Calculated properties

- surface-hydroxylated (1̄11)-oriented monoclinic HfO₂ carrying 2.3 terminally bound and 2.3 bridged OH per nm², tricarbonyl(trimethylenemethane)ruthenium adsorbed on a full inhibitor layer of (dimethylamino)trimethylsilane (bound by SiMe3(NMe2) + H* → SiC3H9* + C2H7N; 3.1 per nm²), less one molecule per cell,, 1.31 nm² cell, gas at 10 Pa: transition-state theory on ωB97M-V//r²SCAN+rVV10 (remark: not checked against measurements; the reference layer relaxed to a lower form; with estimated vibrations) log10(θ) at adsorption-desorption equilibrium for the intact molecule, 250 °C, reactions ignored -8.7